1. Hf2TiSe5S (space group Cm): HSE06+D3(BJ) (remark: doubtful: it includes the strain energy of another functional's geometry) energy of mixing from Hf2TiS6 and Hf2TiSe6 in the C2/m structure 7.940 meV/atom